DFT results

Ba2OTe(001) covered by Dy(10-10) / r2SCAN+rVV10 (remark: this method failed a lab check: work of separation) / work of separation per unit area 0.61 J/m²
Ba2ZnAs2(010) covered by TaSi2(10-10) / r2SCAN+rVV10 (remark: this method failed a lab check: work of separation) / work of separation per unit area 1.26 J/m²
Im-3m Cr(110) on P63/mmc MnBi(10-10) / r2SCAN+rVV10 / work of separation per unit area 2.16 J/m² / shortest film–substrate distance 2.76 angstrom / V_CPD 0.21 eV
TaB2(10-11) covered by PtCoO2(01-12) / r2SCAN+rVV10 / work of separation per unit area 2.26 J/m² / shortest film–substrate distance 1.49 angstrom / V_CPD 0.56 eV